{"compound": "near-interface Ga_Hf in an a-HfO2/a-InGa3Zn2O8 stack", "system": "at a depth of 0.8 Å in amorphous HfO2 from interface 2, 6-fold coordinated by O", "method": "HISS", "remark": "one site in one model; a metastable level in HSE06; involves a charge at which the stack's own anions bond to each other; the same calculation in HSE06 missed its lab check", "transition level above valence band of amorphous InGa3Zn2O8 (+1/0) [eV]": 2.49}
{"compound": "near-interface N_O in an a-Al2O3/a-InGa3Zn2O8 stack", "system": "at a depth of 2.5 Å in amorphous InGa3Zn2O8 from interface 1, with 2 Ga and 2 Zn nearest neighbors", "method": "TASK", "remark": "one site in one model; a metastable level in HSE06; the glass itself may hold the carrier; includes a wider rearrangement of the stack; not converged with the cell's size; an unsure charge correction; the same calculation in HSE06 missed its lab check", "transition level above valence band of amorphous InGa3Zn2O8 (+5/+4) [eV]": 2.40, "transition level above valence band of amorphous InGa3Zn2O8 (+4/+3) [eV]": 0.51}